Calculated properties

rhombohedral CoAuSn4 (R-3m)
functional: HSEsol
computed band gap: 0.00 eV

monoclinic Sr4PSbICl (P2/m)
functional: r2SCAN meta-GGA
computed band gap: 1.41 eV

tetragonal IrNi2 (I4/mmm)
functional: HSE12
computed band gap: 0.00 eV

hexagonal La2PdCuGe2 (11-20) surface (P-6m2), film thickness 4.3 Å
functional: HSE06 hybrid DFT
computed band gap: 0.00 eV